Computed values

At the transition-state theory on r2SCAN+rVV10 level, the reaction C-H* + RuO4 → C-(RuO4·H)* at a full inhibitor layer of bis(dimethylamino)dimethylsilane (bound by SiMe2(NMe2)2 + H* → SiC4H12N* + C2H7N; 0.7 per nm²) on methylated amorphous SiO2 (a model of SiOCH), with 2.8 Si-CH3 and 1.4 OH per nm² (1.45 nm² cell, gas at 10 Pa) (remark: not checked against measurements; one patch of a glass that a learned potential made; the slab may have a lower form; with estimated vibrations) shows a common logarithm of the net per-site reaction rate in s⁻¹ at 150 °C, competition from other reactions ignored of -9.6, a common logarithm of the net per-site reaction rate in s⁻¹ at 250 °C, competition from other reactions ignored of -7.8 and a common logarithm of the net per-site reaction rate in s⁻¹ at 350 °C, competition from other reactions ignored of -6.9.
According to transition-state theory on HSE06-D3(BJ)//r2SCAN+rVV10, the reaction [CH3O3S]* + MoO2Cl2 → Cl* + [CH3O3S]MoO2Cl at a full inhibitor layer of methanesulfonic acid (bound by MeSO3H + NH2* → CH3SO3* + NH3; 3.4 per nm²), less one molecule per cell, on amorphous Si3N4 with 4.3 NH2 and 4.3 NH per nm² (1.16 nm² cell, gas at 10 Pa) (remark: not checked against measurements; its edge-sharing tetrahedra may be unusually reactive; one patch of a glass that a learned potential made; the slab has a lower form; with estimated vibrations) has a common logarithm of the net per-site reaction rate in s⁻¹ at 250 °C, competition from other reactions ignored of -12.0, a common logarithm of the net per-site reaction rate in s⁻¹ at 400 °C, competition from other reactions ignored of -9.6 and a common logarithm of the net per-site reaction rate in s⁻¹ at 550 °C, competition from other reactions ignored of -8.0.